First-principles data

a-HfO$_2$ (6.7 OH/nm²), diethyl sulfide adsorbed, 1.19 nm² cell | r2SCAN+rVV10 (remark: one patch of a glass that a learned potential made) | shortest distance from the molecule's S to the surface's Hf 2.90 Å | net Bader charge of the adsorbed molecule 0.05 e